DFT results

Al1 Cu2 Sc4 Zn1 in R-3m, no. 166, (11-20) facet, thickness t = 11.6 Å by HSE (remark: doubtful: it includes the strain energy of another functional's geometry) => surface energy γ 1.4 J m⁻²
LiPoO2Br in P21/m, (001) surface, 14.3 Å film by PET-MAD-S 1.6 (machine-learned potential) => surface energy γ 0.7 J m⁻²
Hf1 S6 Zr2 in P-3m1, no. 164, (11-20) facet, thickness t = 9.4 Å by r²SCAN => surface energy γ -0.2 J m⁻²
Si6 V1 W2 in Immm, no. 71, (010) facet, thickness t = 7.8 Å by r²SCAN+rVV10 (remark: doubtful: it includes the strain energy of another functional's geometry) => surface energy γ 2.8 J m⁻²
Cr1 V7 in I4/mmm, no. 139, (100) facet, thickness t = 10.4 Å by vdW-DF-C09 (remark: doubtful: it includes the strain energy of another functional's geometry) => surface energy γ 3.1 J m⁻²
AgAsS in Pnma, (001) surface, 8.9 Å film by r²SCAN => surface energy γ 0.8 J m⁻²
Ta2RuAl3 in P63/mmc, (10-10) surface, 13.3 Å film by HSEsol+SOC (remark: doubtful: it includes the strain energy of another functional's geometry) => surface energy γ 2.1 J m⁻²
MnNiN2 in I-42d, (110) surface, 7.5 Å film by r²SCAN => surface energy γ 1.5 J m⁻²
As1 La2 Pd1 in Cmcm, no. 63, (001) facet, thickness t = 8.7 Å by GGA-PBEsol => surface energy γ 1.2 J m⁻²
B2 AlY, (110) facet, thickness t = 7.6 Å by SevenNet-l3i5 (machine-learned potential) => surface energy γ 0.9 J m⁻²
As2 Hf6 V1 in P-62m, no. 189, (10-10) facet, thickness t = 6.4 Å by HISS (remark: doubtful: it includes the strain energy of another functional's geometry) => surface energy γ 1.6 J m⁻²
Hf1 Ni1 P1 in Pnma, no. 62, (010) facet, thickness t = 3.7 Å by r²SCAN => surface energy γ 2.2 J m⁻²